A free-standing 2D crystal of monoclinic Sn3Nb2S10 (#12) (1-layer) was studied in rVV10, where its heat of formation equals -0.64 eV per atom. Within DFT (r2SCAN), a neutral oxygen interstitial (O_i) in monoclinic TiScSr2O6 (#12) (30 atoms per supercell) is found to have a spin polarization ratio near the Fermi energy of -18.52 % and a max. atomic spin moment m_s of 0.085 Bohr magnetons. Within BEEF-vdW, orthorhombic Ga2ZnSr (#63) is found to have a density of electronic states g(E) within roughly 0.2 eV on either side of the Fermi level of 0.364 states/eV per atom. A titanium dopant on a hafnium site (Ti_Hf) (8-fold site) in hexagonal Hf5Ge3 (#193) (Ti doping level: 10%) was studied in PBEsol+SOC, where its density of electronic states g(E) within roughly 0.4 eV on either side of the Fermi level equals 0.547 states/eV per atom.